First-principles data

B3 BeS, uniaxial strain ε = +1% along [001] by HSE06 hybrid DFT -> calculated minimum direct energy gap 6.887 eV